DFT results

formula & system & method & remark & result \\
\hline
O at the coincidence interface of Ir(111) with Ti(0001) & most stable interstitial site, one solute atom per 1.02 nm², matched at 16:13 surface cells, rotated by 13.9°, Ti strained by 2.7% and 2.7% & r²SCAN & not checked against measurements; an idealized interface, with no sites tried inside the Ti; the interface's composition is only metastable; a lower structure may exist; a lower, rearranged form isn't counted & impurity segregation energy with respect to the substitutional position in bulk Ir (negative = attractive) -6.74 eV \\
sigma-5 (210)[001] symmetric tilt grain boundary in fcc Ir with Cu impurity & one solute per 0.83 nm² of GB, occupying the Ir site that is most compressed & r²SCAN & this method missed its lab check & impurity segregation energy with respect to the substitutional position in bulk Ir (negative = attractive) -0.20 eV \\
interfacial S in the Ir(111)/Ti-TiN(111) coincidence interface (Ti-terminated TiN) & one solute per 1.02 nm² of interface, lattice-matched at 16:13 surface cells with a 13.9° twist, mismatch strain of 0.8% and 0.8% taken up by TiN & GGA-PBEsol & not checked against measurements; an idealized interface, with no sites tried inside the TiN & solute segregation energy to the lowest-energy site from a substitutional site in bulk Ir (negative if bound) -1.01 eV \\
O at the coincidence boundary between Ir (111) and hexagonal wurtzite AlN (000-1) terminated by N & most stable interstitial site, one solute atom per 0.77 nm², matched at 4:3 surface cells, rotated by 30°, AlN strained by 1% and 1% & r²SCAN & not checked against measurements; an idealized interface, with no sites tried inside the AlN; a lower, rearranged form isn't counted & impurity segregation energy with respect to the substitutional position in bulk Ir (negative = attractive) -2.17 eV \\
oxygen at the coincidence-lattice interface of iridium (111) with the tantalum-terminated (0001) face of WC-type TaN & one solute per 1.02 nm² of interface, lattice-matched at 16:13 surface cells with a 13.9° twist, mismatch strain of 2.7% and 2.7% taken up by TaN & r²SCAN & not checked against measurements; an idealized interface, with no sites tried inside the TaN & solute segregation energy to the lowest-energy site from a substitutional site in bulk Ir (negative if bound) -4.53 eV \\
Ti at the Ir(111)/α-quartz SiO2(0001) coincidence interface with O-terminated SiO2 & substituting for Ir 0.6 Å from the interface plane, towards the SiO2, one solute atom per 0.83 nm², matched at 13:4 surface cells, rotated by 13.9°, SiO2 strained by -0.4% and -0.4% & r²SCAN & not checked against measurements; an idealized interface, with no sites tried inside the SiO2; the partner has distorted; the solute relaxes over 1 Å off that site & impurity segregation energy with respect to the substitutional position in bulk Ir (negative = attractive) -1.75 eV \\
Si at the Ir(111)/bilayer graphene coincidence interface & 0.83 nm² per solute atom, 13:16 coincidence of surface unit cells, 13.9° in-plane rotation, strain in graphene of -0.5% and -0.5% & rev-vdW-DF2 & not checked against measurements; an idealized interface, with no sites tried inside the graphene & solute segregation energy to the lowest-energy site from a substitutional site in bulk Ir (negative if bound) -0.88 eV \\
Si at the coincidence interface of Ir(111) with Si-terminated 3C-SiC(111) & one solute per 0.77 nm² of interface, lattice-matched at 4:3 surface cells with a 30° twist, mismatch strain of 1.9% and 1.9% taken up by SiC & r²SCAN & not checked against measurements; an idealized interface, with no sites tried inside the SiC & solute segregation energy to the lowest-energy site from a substitutional site in bulk Ir (negative if bound) -0.68 eV \\
silicon at the coincidence-lattice interface of iridium (111) with the (0001) face of β-phase Si3N4 & one solute per 1.60 nm² of interface, lattice-matched at 25:3 surface cells with a 30° twist, mismatch strain of 3.2% and 3.2% taken up by Si3N4 & GGA-PBEsol & not checked against measurements; an idealized interface, with no sites tried inside the Si3N4 & solute segregation energy to the lowest-energy site from a substitutional site in bulk Ir (negative if bound) -0.96 eV \\